crystal  space group  case  method  remark  result
defect chalcopyrite mercury indium selenide  -  -  r2SCAN+rVV10  -  formation energy from the elements -0.58 eV/atom
CaMnO3  Pnma  -  r²SCAN  -  net magnetic moment μ 0.00 μB per atom
(011)-oriented B₂FeLu surface  Pnma, No. 62  -  r²SCAN  -  WF 2.62 eV
K₂O₉Os₂  C2/c, No. 15  -  HSE  -  theoretical bandgap 2.92 eV
NdPaO4  P4/mmm  -  HSE  4f levels left out  theoretical minimum direct energy gap 4.05 eV
Li2ZrN2  R-3m  -  r²SCAN  -  net magnetic moment μ 0.00 μB per atom
Ga2(SeO4)3  R-3  -  r2SCAN+rVV10  -  shear elastic modulus 34 GPa; elastic modulus (E) 86 GPa
AsLiSr  P6₃/mmc, No. 194  -  DD-RSH-CAM with spin-orbit coupling  -  theoretical lowest direct band-to-band transition energy minus band gap in DD-RSH-CAM 0.11 eV
(101̄0)-oriented KMo₃Se₃ surface  P6₃/m, No. 176  -  r2SCAN+rVV10  -  WF 3.15 eV
HfSb2  I4/mcm  (312) surface  r2SCAN+rVV10  -  surface energy per unit area 1.24 J/m²
As₂Ca₃CdSe₂Zn  R3m, No. 160  -  HSE  -  theoretical bandgap 1.54 eV
CoI₂SbSc₂  R3m, No. 160  spin polarisation off  r2SCAN+rVV10  -  theoretical bandgap 0.79 eV